Computed values

formula; case; method; remark; result
H elimination from cyclo[CCHCHCHCH]* to give cyclo[CCCHCHCH]* + H* on the Si-terminated (011) face of PtSi (b < a < c); -; harmonic transition-state theory on optB88-vdW//rev-vdW-DF2; the same calculation in rev-vdW-DF2 missed its lab check on barriers; "log10 k_fwd (s⁻¹) at 200 °C -0.2; log10 k_fwd (s⁻¹) at 300 °C 2.1; log10 k_fwd (s⁻¹) at 400 °C 3.8; log10 of the reverse rate constant in s⁻¹ at 300 °C, per site at unit coverages 1.8"
reaction Ti(CH3)2Cp2* → Ti(cyclo[CCHCHCHCH])(CH3)2(Cp)* + H* on Si-terminated C49-TiSi2(021) (axes a < c < b); -; harmonic transition-state theory on rev-vdW-DF2; "this method missed its lab check on barriers; the barrier may be far too high, as the path may not begin at the reactant's lowest pose"; "log10 k_fwd (s⁻¹) at 200 °C -0.4; log10 k_fwd (s⁻¹) at 300 °C 2.1; log10 k_fwd (s⁻¹) at 400 °C 3.8; log10 of the reverse rate constant in s⁻¹ at 300 °C, per site at unit coverages -0.2; common logarithm of the reaction probability per molecule striking the surface from the gas at 300 °C -5.6"
reaction MoCp2Cl2* + Al(CH3)3* → MoCp2Cl* + Al(CH3)3Cl* on Mo(110); -; harmonic transition-state theory on optB88-vdW//rev-vdW-DF2; "the same calculation in rev-vdW-DF2 missed its lab check on barriers; the barrier may be far too high, as the path may not begin at the reactant's lowest pose; DFT didn't follow the whole path"; "log₁₀(k1/s⁻¹), forward step, per site with θ = 1 for each adsorbed reactant, T = 200 °C 2.5; log₁₀(k1/s⁻¹), forward step, per site with θ = 1 for each adsorbed reactant, T = 300 °C 4.3; log₁₀(k1/s⁻¹), forward step, per site with θ = 1 for each adsorbed reactant, T = 400 °C 5.5"
Langmuir–Hinshelwood step cyclo[C(C(CH₂)(CH₃))CHCHC(CH₃)CHCH](a) + O(a) → cyclo[C(C(CH)(CH₃))CHCHC(CH₃)CHCH](a) + OH(a) over Ru(101̄1); -; harmonic transition-state theory on optB88-vdW//rev-vdW-DF2; the same calculation in rev-vdW-DF2 missed its lab check on barriers; "log₁₀(k1/s⁻¹), forward step, per site with θ = 1 for each adsorbed reactant, T = 200 °C -0.6; log₁₀(k1/s⁻¹), forward step, per site with θ = 1 for each adsorbed reactant, T = 300 °C 1.8; log₁₀(k1/s⁻¹), forward step, per site with θ = 1 for each adsorbed reactant, T = 400 °C 3.5; log10 of the reverse rate constant in s⁻¹ at 300 °C, per site at unit coverages 4.6"
reaction RhCp(CO)2* → RhCp(CO)* + CO* on Rh(111) precovered with 10.2 O per nm²; in-plane cell area 1.57 nm²; harmonic transition-state theory on r2SCAN+rVV10//rev-vdW-DF2; "the same calculation in rev-vdW-DF2 missed its lab check on clean surfaces' barriers; the slab's lower magnetic state isn't used; may be too fast, as any rise to the separated fragments isn't counted"; "log10 k_fwd (s⁻¹) at 200 °C 10.0; log10 k_fwd (s⁻¹) at 300 °C 10.4; log10 k_fwd (s⁻¹) at 400 °C 10.7; base-10 logarithm of the reaction probability per incident gas molecule at 300 °C, if not blocked by the layer 0.0"
CF₂O(a) → CF₂(a) + O(a) on the Ir(111) facet; -; harmonic transition-state theory on RPBE//rev-vdW-DF2; the reactant is unbound in this method, so this means little; "log10 k_fwd (s⁻¹) at 200 °C 5.3; log10 k_fwd (s⁻¹) at 300 °C 6.7; log10 k_fwd (s⁻¹) at 400 °C 7.7"
cleavage of one Al–Cl bond in adsorbed Al(N(CH₃)₂)Cl₂ to give adsorbed Al(N(CH₃)₂)Cl and Cl on Al-terminated Al₃Ti(110); -; harmonic transition-state theory on optB88-vdW//rev-vdW-DF2; the same calculation in rev-vdW-DF2 missed its lab check on barriers; "log10 k_fwd (s⁻¹) at 200 °C 10.1; log10 k_fwd (s⁻¹) at 300 °C 10.6; log10 k_fwd (s⁻¹) at 400 °C 11.0; log10 of the reverse rate constant in s⁻¹ at 300 °C, per site at unit coverages 12.1; common logarithm of the reaction probability per molecule striking the surface from the gas at 300 °C 0.0"
the reaction AlH3Cl* + TiCl3* → TiHCl3* + AlH2Cl* on Al-terminated γ-TiAl(110); -; harmonic transition-state theory on rev-vdW-DF2; "this method missed its lab check on barriers; a bond is so stretched that an adsorbate may be little more than its pieces"; "log₁₀(k1/s⁻¹), forward step, per site with θ = 1 for each adsorbed reactant, T = 200 °C 11.7; log₁₀(k1/s⁻¹), forward step, per site with θ = 1 for each adsorbed reactant, T = 300 °C 11.9; log₁₀(k1/s⁻¹), forward step, per site with θ = 1 for each adsorbed reactant, T = 400 °C 12.0; log10 of the reverse rate constant in s⁻¹ at 300 °C, per site at unit coverages 10.3"
the reaction RuO4* → RuO3* + O* on Ru/Si-terminated CsCl-type RuSi(110); -; harmonic transition-state theory on optB88-vdW//rev-vdW-DF2; "the same calculation in rev-vdW-DF2 missed its lab check on barriers; the surface itself rearranges; a reactant or product has no intact minimum"; "log10 k_fwd (s⁻¹) at 200 °C 2.3; log10 k_fwd (s⁻¹) at 300 °C 4.3; log10 k_fwd (s⁻¹) at 400 °C 5.7; common logarithm of the reaction probability per molecule striking the surface from the gas at 300 °C 0.0"
the reaction Ta(N(CH3)2)3(NH)* → Ta(HN(CH3)2)(N(CH3)2)2N* on N-terminated ε-TaN(10-11); -; harmonic transition-state theory on rev-vdW-DF2; this method missed its lab check on barriers; "log10 k_fwd (s⁻¹) at 200 °C -0.2; log10 k_fwd (s⁻¹) at 300 °C 2.2; log10 k_fwd (s⁻¹) at 400 °C 3.8; log10 of the reverse rate constant in s⁻¹ at 300 °C 4.8"
the reaction SiBrCl* → SiBr* + Cl* on Si-terminated tetragonal MoSi2(112); -; harmonic transition-state theory on RPBE//rev-vdW-DF2; -; "log10 k_fwd (s⁻¹) at 200 °C 9.3; log10 k_fwd (s⁻¹) at 300 °C 9.9; log10 k_fwd (s⁻¹) at 400 °C 10.3"
elementary step SiHN(C(CH₃)(NCH₃))(CH₃)* → SiH* + Me-amd* on NiSi(111) with mixed Ni/Si termination; Me-amd: N,N'-dimethylacetamidinate; harmonic transition-state theory on RPBE//rev-vdW-DF2; "the surface itself rearranges; the saddle has no imaginary mode on a rigid slab"; "log10 k_fwd (s⁻¹) at 200 °C 13.0; log10 k_fwd (s⁻¹) at 300 °C 13.1; log10 k_fwd (s⁻¹) at 400 °C 13.1"